Task: estimate the LDA result for t-phase (P42/nmc) Hf$_{0.5}$Zr$_{0.5}$O$_2$ with Al and Gd dopants on 6.25% and 6.25% of the cation sites and compensating vacancies on 3.12% of the O sublattice (fully relaxed, single Hf$_{14}$Zr$_{14}$Al$_2$Gd$_2$O$_{62}$ SQS) (remark: the same calculation in r2SCAN+rVV10 missed its lab check; the tetragonal cell is distorted, and is tetragonal only on average).
Answer: energy relative to the polar Pca21 phase -60.3 meV per formula unit

Task: estimate the B3LYP-D4/C-PCM result for the second transition state in the aqueous cleavage of the Si-N bond of Si(OSi(OH)3)(OH)2-NHSiH3 (a cluster model of nitride with silica on it) by HF2⁻ with NH4⁺ (3 further explicit waters, etchant at 1 mol/L, its parts already together, associative path; at this point: Si-N breaks).
Answer: Si-N distance (bond to the leaving group) 2.436 Å and magnitude of the imaginary frequency 178 cm-1

Q: What does RPBE//rev-vdW-DF2 give for the elementary step CH$_3$CH$_2$I* → CH$_2$CH$_2$I* + H* on F-covered Ru(0001) with 11.8 preadsorbed F atoms per nm² (supercell area of 1.02 nm²) (remark: not checked against measurements)?
A: The reaction energy (each species adsorbed separately) is 2.50 eV.

Q: What does PBEsol give for a V adatom on Cu(100) (remark: the same calculation in r2SCAN+rVV10 missed its lab check on barriers)?
A: The hopping diffusion barrier in the easiest direction is 0.530 eV and the barrier for exchange with a surface atom is 0.882 eV.